Computed values

We ran MACE-MPA-0 (machine-learned potential) on Sn4C2AsSe in No. 187 and found that its polycrystalline shear modulus in the Voigt-Reuss-Hill approximation is 30.17 GPa, its Hill-averaged Young's modulus is 81.82 GPa, its C11 is 129.0 GPa, its C12 is 81.23 GPa, its C13 is 70.62 GPa and its C33 is 148.9 GPa.

When NbNi7 in No. 187 is calculated with SevenNet-l3i5 (machine-learned potential), the polycrystalline shear modulus in the Voigt-Reuss-Hill approximation is 62.57 GPa, the Hill-averaged Young's modulus is 170.7 GPa, the C11 is 291.5 GPa, the C12 is 178.4 GPa, the C13 is 152.4 GPa and the C33 is 340.7 GPa.

We ran PBEsol on In4GaSb4As in No. 119 and found that its polycrystalline shear modulus in the Voigt-Reuss-Hill approximation is 22.38 GPa, its Hill-averaged Young's modulus is 57.81 GPa, its C11 is 79.80 GPa, its C12 is 23.15 GPa, its C13 is 36.14 GPa and its C33 is 65.54 GPa.

We ran PET-OMat-S (machine-learned potential) on Ta4CoNi3Si4 in No. 25 (remark: doubtful: the cell is unstable against strain in DFT) and found that its polycrystalline shear modulus in the Voigt-Reuss-Hill approximation is 55.48 GPa, its Hill-averaged Young's modulus is 149.7 GPa, its ν_VRH is 0.350, its longitudinal wave speed cL in a polycrystal is 4.973 km s⁻¹, its transverse elastic wave velocity in the polycrystal is 2.391 km s⁻¹ and its Debye temperature (elastic) is 322.6 K.

We ran r2SCAN on 9R-zinc(II) sulfide and found that its polycrystalline shear modulus in the Voigt-Reuss-Hill approximation is 35.43 GPa, its Hill-averaged Young's modulus is 92.37 GPa, its C11 is 129.2 GPa, its C12 is 58.79 GPa and its C13 is 44.98 GPa. Measurements on ZnS (cubic, F-43m) find a shear modulus of 31.5 GPa. Measurements on ZnS (zinc blende, F-43m) find a Young's modulus of 74.5 GPa.

We ran MACE-MPA-0 (machine-learned potential) on GdCoAl2 in No. 65 and found that its polycrystalline shear modulus in the Voigt-Reuss-Hill approximation is 37.85 GPa, its Hill-averaged Young's modulus is 99.15 GPa, its ν_VRH is 0.310, its longitudinal wave speed cL in a polycrystal is 4.759 km s⁻¹, its transverse elastic wave velocity in the polycrystal is 2.498 km s⁻¹ and its Debye temperature (elastic) is 314.5 K.

When YInPb2O7 in No. 74 is calculated with PBEsol, the polycrystalline shear modulus in the Voigt-Reuss-Hill approximation is 59.03 GPa, the Hill-averaged Young's modulus is 156.5 GPa, the ν_VRH is 0.325, the longitudinal wave speed cL in a polycrystal is 5.277 km s⁻¹ and the transverse elastic wave velocity in the polycrystal is 2.685 km s⁻¹.

When LiBa2CuP2 in No. 187 is calculated with PET-OMat-S (machine-learned potential), the polycrystalline shear modulus in the Voigt-Reuss-Hill approximation is 32.45 GPa, the Hill-averaged Young's modulus is 79.35 GPa, the C11 is 94.09 GPa, the C12 is 29.65 GPa, the C13 is 23.78 GPa and the C33 is 87.58 GPa.

We ran PBEsol on Rb2NaTa3O9 in No. 164 and found that its polycrystalline shear modulus in the Voigt-Reuss-Hill approximation is 125.8 GPa, its Hill-averaged Young's modulus is 312.7 GPa, its C11 is 364.9 GPa, its C12 is 109.2 GPa and its C13 is 135.5 GPa.

We ran PET-MAD-S 1.6+D3(BJ) (machine-learned potential) on Sc5C3N in No. 186 and found that its polycrystalline shear modulus in the Voigt-Reuss-Hill approximation is 54.10 GPa, its Hill-averaged Young's modulus is 141.0 GPa, its C11 is 175.5 GPa, its C12 is 103.2 GPa, its C13 is 79.93 GPa and its C33 is 195.9 GPa.

We ran PET-MAD-S 1.6 (machine-learned potential) on Ag5Sn2 in No. 2 and found that its polycrystalline shear modulus in the Voigt-Reuss-Hill approximation is 13.91 GPa, its Hill-averaged Young's modulus is 39.17 GPa, its ν_VRH is 0.408, its longitudinal wave speed cL in a polycrystal is 3.075 km s⁻¹, its transverse elastic wave velocity in the polycrystal is 1.212 km s⁻¹ and its Debye temperature (elastic) is 152.0 K.

When Co2CuAl4 in No. 166 is calculated with MACE-MPA-0 (machine-learned potential), the polycrystalline shear modulus in the Voigt-Reuss-Hill approximation is 67.93 GPa, the Hill-averaged Young's modulus is 175.8 GPa, the C11 is 254.6 GPa, the C12 is 100.6 GPa, the C13 is 81.62 GPa and the C33 is 247.0 GPa.

When LiYPo2 in No. 166 is calculated with PET-MAD-S 1.6 (machine-learned potential), the polycrystalline shear modulus in the Voigt-Reuss-Hill approximation is 16.53 GPa, the Hill-averaged Young's modulus is 42.45 GPa, the C11 is 70.49 GPa, the C12 is 20.94 GPa, the C13 is 17.08 GPa and the C33 is 49.44 GPa.

We ran PET-OMat-S (machine-learned potential) on Co2CrGaO6 in R3 and found that its polycrystalline shear modulus in the Voigt-Reuss-Hill approximation is 114.7 GPa, its Hill-averaged Young's modulus is 288.4 GPa, its C11 is 353.4 GPa, its C12 is 130.6 GPa, its C13 is 131.0 GPa and its C33 is 297.5 GPa.

We ran MACE-MPA-0 (machine-learned potential) on Ir2NiAg3 in No. 12 and found that its polycrystalline shear modulus in the Voigt-Reuss-Hill approximation is 53.18 GPa, its Hill-averaged Young's modulus is 144.2 GPa, its ν_VRH is 0.356, its longitudinal wave speed cL in a polycrystal is 4.156 km s⁻¹, its transverse elastic wave velocity in the polycrystal is 1.965 km s⁻¹ and its Debye temperature (elastic) is 264.6 K.

We ran GFN1-xTB (tight binding) on GaAl3P3Bi in No. 160 and found that its polycrystalline shear modulus in the Voigt-Reuss-Hill approximation is 25.07 GPa, its Hill-averaged Young's modulus is 65.61 GPa, its C11 is 93.98 GPa, its C12 is 43.61 GPa, its C13 is 34.16 GPa and its C33 is 102.4 GPa.